PET-MAD-S 1.6 (machine-learned potential) gives the point defect Ge(P) (site 1 of 2) in monoclinic SnPSe3 (space group Pc, #7) (sublattice concentration 1/8) a substitution energy of 0.0 eV.
r2SCAN+SOC predicts that a (1 1 0)-oriented surface of tetragonal HfZrMoZn (space group P4mm, #99) (thickness t = 7.1 Å) (remark: doubtful) has a density of states within about 0.2 eV of the Fermi level of 1.021 states/eV per atom.